Formula; Space group; Case; Functional; Remark; Specific surface energy [J/m2]
anti-CdCl2-type Cs2O; R-3m; (0001) surface; r2SCAN; -; 0.03
Li9La2As5(10-11) slab; P6_3mc, #186; -; r2SCAN; perhaps lowered by a distortion; 0.74